Computed values

* LaB$_4$C$_2$ in P4/mmm, neutral La vacancy, 28-atom cell: LDA average nearest-neighbor outward relaxation at the defect site 0.000 Å, displacement d$_{max}$ of the most displaced host atom 0.035 Å
* SnGeO4 in Cmmm, neutral Ge vacancy, 24-atom cell: PBEsol average nearest-neighbor outward relaxation at the defect site 0.141 Å, displacement d$_{max}$ of the most displaced host atom 0.241 Å
* SnGeSb$_4$Te$_8$ in C2/m, neutral Sb-on-Te antisite (site 1 of 4), 42-atom cell: rVV10 average nearest-neighbor outward relaxation at the defect site -0.127 Å, displacement d$_{max}$ of the most displaced host atom 0.134 Å
* ZnCdSrAs$_2$ in P3m1, neutral Zn-on-As antisite (next to 3 Cd and 1 Zn), 45-atom cell: PBEsol average nearest-neighbor outward relaxation at the defect site -0.058 Å, displacement d$_{max}$ of the most displaced host atom 0.069 Å